Simulation summary

tetragonal Ba$_{3}$Y$_{2}$O$_{6}$ in I4/mmm, tetragonal by hybrid DFT (HSE06) (remark: or more) => HSE06 conduction-band effective mass in the heavy-mass direction 50 mₑ